crystal, symmetry, system, method, remark, result
FeAsTe, P21/c, -, PBE0, without LO-TO splitting, highest Γ-point phonon frequency 350 cm^-1
NaY2AgSe4, P2/m, under 3 GPa pressure, DD-r2SCANH, -, calculated band-gap energy 2.7 eV